Computed values

We ran DFT-PBEsol on a (11-20) slab of Al2NP (space group R-3m, no. 166) (thickness t = 7.8 Å) and found that its N(E) within ~0.2 eV of EF is 0.266 states/eV per atom.

When a (11-20) slab of ordered Zr0.5Ti0.5N (space group R-3m, no. 166) (thickness t = 4.7 Å) is calculated with optB88-vdW (remark: doubtful), the N(E) within ~0.2 eV of EF is 0.573 states/eV per atom.